First-principles data

Formula	Symmetry	Case	Theory	Remark	Result
In$_2$AlGaO$_6$	R3	-	PBEsol	-	shear modulus (Hill average) 86.79 GPa; Young's modulus (Hill average) 224.1 GPa; highest zone-centre vibration of the computed cell 652.8 cm⁻¹; energy of mixing from InGaO3 and InAlO3 in the R3c structure 3.729 meV/atom; Poisson's ratio (Hill average) 0.291; longitudinal speed of sound in a polycrystal 6.681 km/s
SnGePAs	Cm	neutral interstitial Ge, 36 atoms per supercell, pure elements as reference	MACE-MPA-0 (machine-learned potential)	-	formation energy 1.38 eV
Mg4AsBr3Cl2	P31m, trigonal	-	HSE06@PBE	-	computed widest gap near the Fermi level 3.019 eV; computed gap between filled and empty levels 3.019 eV
zinc telluride	-	(10$\bar{1}$0)-oriented film, roughly 11 Å in thickness, outermost Te sites occupied by S	HSE06@PBE	-	computed band gap 2.28 eV
TaNbN$_2$	P$\bar{6}$	-	vdW-DF-cx	doubtful: it includes the strain energy of another functional's geometry	formation energy -1.38 eV/atom
TaVC	P3m1	Cl substituting for C, 1 in 9	PBE	-	density of states within about 0.4 eV of the Fermi level 0.575 states/eV per atom
Pb$_2$HfTiO$_6$	I4/m	-	PBEsol	-	volume 12.8 Å³/atom
YAuSn	-	(10$\bar{1}$0)-oriented film, roughly 8 Å in thickness, outermost Sn sites occupied by Ge	r²SCAN	-	computed band gap 0.00 eV